First-principles data

Calculations on the N dopant at the O site of amorphous In-Ga-O with cation ratio In:Ga = 1:2 (O site with Ga–O = 1.82 Å and In–O = 2.10, 2.21 Å before defect formation, E_F = E_CBM, chemical potentials from ½N2 and ½O2) with HSE06 (remark: a learned potential made the glass; not checked against measurements, and a related check on crystals missed; a single hole may be bound too weakly; one site in one model) yield a formation energy (charge 0) of 4.55 eV.

With r2SCAN+rVV10//rev-vdW-DF2, we obtain for CHCHCHCHCHCHCHC adsorbed on Al-terminated theta-CuAl2(001) (remark: the same calculation in rev-vdW-DF2 missed its lab check) a formation energy (against CH4(g) and H2(g)) of 9.66 eV.

With HSE06 (relaxed in HSE06), we obtain for interstitial O2 in a-InGaZnO with In:Ga:Zn = 4:2:3 (at a site beside a void where it rests at charge 0 as a triplet O2 molecule, with O bonded to In at 2.51 Å, In at 2.64 Å, and O bonded to no metal, Fermi level at the conduction band minimum, against O2 gas) (remark: a learned potential made the glass; not checked against measurements, and a related check on crystals missed; without dispersion; one site in one model) a formation energy (charge 0) of 1.86 eV, a formation energy (charge -1) of 1.12 eV and a formation energy (charge -2) of 0.90 eV.

With r2SCAN+rVV10//rev-vdW-DF2, we obtain for SiH2N(C(CH3)(NCH3))(CH3) adsorbed on Co(0001) (remark: the same calculation in rev-vdW-DF2 missed its lab check) a formation energy (against CH4(g), NH3(g), SiH4(g) and H2(g)) of 2.22 eV.

Calculations on N on O's site in amorphous InGaZnO4 (at an O site originally bonded to Ga at 1.91 Å, In at 2.14 Å, In at 2.26 Å, In at 2.33 Å, Fermi level at the conduction band minimum, against ½N2 and ½O2) with HSE06 (remark: a learned potential made the glass; not checked against measurements, and a related check on crystals missed; one site in one model) yield a formation energy (charge +1) of 6.33 eV and a formation energy (charge -1) of 4.02 eV.

With rev-vdW-DF2, we obtain for Mo(110) with adsorbed CHCCCCH (remark: this method missed its lab check) a formation energy (against CH4(g) and H2(g)) of 4.46 eV.

With HISS, we obtain for interstitial H near the Si3N4/GaN interfaces on both polar faces (0.2 Å into the amorphous Si3N4 from interface 2, the N face, (000-1), of GaN against Si3N4, bonded to 1 N at charge +1, bonded to 1 N at charge -1, Fermi level at the VBM of GaN, against H2 molecules) (remark: one site in one model; the H stays a proton, with its electrons on the stack's own atoms; its depth differs with its charge; not checked against measurements) a formation energy (charge -1) of 2.57 eV.

Calculations on RuO3(OH) adsorbate on RuAl(100), Al-terminated with r2SCAN+rVV10//rev-vdW-DF2 (remark: the same calculation in rev-vdW-DF2 missed its lab check) yield a formation energy (against Ru(s), H2O(g) and H2(g)) of -1.87 eV.

With rev-vdW-DF2, we obtain for Cu(111) with adsorbed CF2C(O)CHC(CF3)(O)O (remark: this method missed its lab check) a formation energy (against H2O(g), CH4(g), HF(g) and H2(g)) of 10.75 eV.

With HISS, we obtain for interstitial molecular N2 in amorphous Ga2O3 (vs. gas-phase N2, Fermi level set to the CB edge, site by a void, relaxed structure for q = 0: N2 molecule, zero metal coordination on each N) (remark: a learned potential made the glass; not checked against measurements; without dispersion; one site in one model) a formation energy (charge 0) of 1.38 eV.

Calculations on AlH(CH3)2I adsorbed at the Al-terminated γ-TiAl(110) surface with rev-vdW-DF2 (remark: this method missed its lab check; an adsorbate has partly split; some starts fell apart, so it may be short-lived) yield a formation energy (against Al(s), CH4(g), HI(g) and H2(g)) of -1.22 eV.

With HSE06, we obtain for interstitial oxygen in amorphous indium gallium oxide (In:Ga = 1:1) (ε_F at the CBM, chemical potential from ½O2, site with a peroxo group for q = 0, binding Ga (1.91 Å) and In (2.34 Å) through one O, and two In (2.13, 2.28 Å) through the other) (remark: a learned potential made the glass; not checked against measurements, and a related check on crystals missed; a single hole may be bound too weakly; one site in one model; includes a lasting rearrangement of the glass) a formation energy (charge -1) of 0.04 eV.